DFT results

[transition-state theory on ωB97M-V//r2SCAN+rVV10] model SiOCH: methylated a-SiO2, 2.8 Si-CH3 nm⁻², 1.4 OH nm⁻², reaction O-H* + Ru(EtCp)2 → O-Ru(EtCp)* + EtCpH (Ru(EtCp)2 = bis(ethylcyclopentadienyl)ruthenium) at a full inhibitor layer of (tert-butyl)(dimethylamino)dimethylsilane (bound by SiMe2(tBu)(NMe2) + H* → SiC6H15* + C2H7N; 0.7 per nm²), A = 1.45 nm², P = 10 Pa (remark: not checked against measurements; one patch of a glass that a learned potential made; the slab may have a lower form; with estimated vibrations): Arrhenius activation energy for reaction from the adsorbed state (250 °C) = 2.77 eV, log10 k_fwd (k_fwd in s⁻¹, adsorbed reactant) at 250 °C = -13.5, log10 of the backward rate constant (s⁻¹) at 250 °C = 6.8, Ea for desorption of the gaseous product (Arrhenius, 250 °C) = 1.23 eV, common logarithm of k_des in s⁻¹ for the volatile product at 250 °C = 7.4, log10 of the fraction of impinging molecules that react at 250 °C = -24.0